Calculated properties

When a wurtzite Al₀.₆₇Sc₀.₃₃N(0001) film sandwiched between two Pt(111) electrodes under short-circuit boundary conditions (8 cation planes thick, ordered alloy with zigzag chains of the rarer cation, fcc Pt strained to fit the film, abrupt single-domain model, with Hf in place of all the outermost cations at its top interface, polarized away from the top interface, planes counted from the interface that the polarization points away from) is calculated with r²SCAN+rVV10 (remark: not checked against measurements), the density of states at the Fermi level in cation plane 7 is 0.013 per eV per cation and the density of states at the Fermi level in cation plane 8 is 0.021 per eV per cation.